DFT results

A neutral native Zn interstitial (Zn_i) in orthorhombic V2ZnO6 (space group Amm2, orthorhombic) (36-atom simulation cell) was studied in PBEsol (remark: doubtful), where its net spin moment of the cell equals 1.987 μB.

Within HSE06, Ga substituting for Fe in Cu3FeS4 (space group I-42m) (1 in 4) is found to have a net spin moment of the cell of 7 μB and a largest spin moment on one atom of 3.704 μB.

Within r2SCAN+rVV10, a neutral Na vacancy in KNa2NiO2 (space group I4/mmm) (30-atom cell) is found to have a net spin moment of the cell of 6 μB and a largest spin moment on one atom of 1.005 μB.

Within TM, Te substituting for Al in AlN (space group F-43m) (1 in 27) (remark: doubtful) is found to have a net spin moment of the cell of 0.331 μB and a largest spin moment on one atom of 0.045 μB.